Calculated properties

crystal; space group; case; measured; method; incompressibility [GPa]
MoAs; I41md, #109; -; -; HSE06; 213
SnS2; I-42d, #122; -; SnS2 (berndtite, P-3m1): bulk modulus 29 GPa (single crystal, linear P-V fit to 5 GPa, static compression); MACE-MPA-0 (machine-learned potential); 11
BaSr2TeSeS; P1, #1; 1/1 superlattice; -; MACE-MPA-0+D3(BJ) (machine-learned potential); 40
InBiTeSe; R3m, #160; 1/1 superlattice; -; PBEsol; 40